DFT results

Mg4ZnO5 (space group No. 166), neutral Li interstitial, 40-atom supercell, elemental reference states by DFT (LDA) (remark: doubtful: it includes the strain energy of another functional's geometry) => defect formation energy 3.17 eV
zinc-blende SiGe (space group F-43m), (110) surface, 4.0 Å film, hydrogen-capped by BLYP => ionization energy 4.92 eV
ZrPtSi (space group Pnma), (010) surface, 3.9 Å film by DFT (PBE) => mean distance to the nearest neighbour 2.577 Å, distance between the film's outermost nuclei 2.393 Å, shortest distance between two atoms 2.497 Å
carobbiite (potassium fluoride), (001) surface plane, slab thickness = 10.8 Å by PET-OMAD-S (machine-learned potential) => surface energy 0.19 J/m2
zinc-blende magnesium telluride by HSE06@PBE => theoretical smallest direct gap 3.104 eV; vs experiment: band gap 3.4 eV (zincblende, direct, low temperature)
Ge2SbGaTe5 (space group No. 156), substitutional In on the Ge site (site 1 of 2), dopant: In, 25% by DFT (PBE) => density of states within about 0.4 eV of the Fermi level 0.309 states/eV per atom
(010)-oriented ZnBi surface (space group No. 61), slab thickness = 7.9 Å by r2SCAN+D3(BJ) => ionization energy 4.41 eV
NbPtSSe3 (space group No. 156) by DFT (LDA) => density of states within about 0.4 eV of the Fermi level 0.426 states/eV per atom
Cd3Zn3S4Se2 (space group No. 156), substitutional As on the S site (site 1 of 4), 1 in every 12 substituted by DFT (PBE) => theoretical widest gap near the Fermi level 0.745 eV, theoretical gap between filled and empty levels 0.000 eV
(10-10)-oriented SiGe5C6 surface (space group No. 157), slab thickness = 9.5 Å by rVV10 (remark: doubtful: it includes the strain energy of another functional's geometry) => surface energy 0.83 J/m2
AgIn (space group C2/m), (100) surface, 7.2 Å film by DFT (r2SCAN) => surface energy 0.60 J/m2
GaAlPSb (space group No. 160) by DFT (r2SCAN) => density of states within about 0.4 eV of the Fermi level 0.032 states/eV per atom
Pb4SeS3 (space group No. 221) by PBE0@PBE => theoretical widest gap near the Fermi level 1.168 eV, theoretical gap between filled and empty levels 1.168 eV
CoAl6 (space group I4/mmm) by SevenNet-l3i5 (machine-learned potential) => lowest optical phonon at the zone centre (negative if imaginary) 45.07 cm⁻¹
(100)-oriented monoclinic InGaO3 surface, slab thickness = 12.9 Å by revPBE+D3(BJ) => theoretical smallest direct gap 1.717 eV; vs experiment: bulk InGaO3 (β-Ga2O3 type, C2/m): band gap 3.3 eV (approximate)
InGaAlSb3 (space group No. 44) by DFT (PBEsol) => volume 30.8 Å³/atom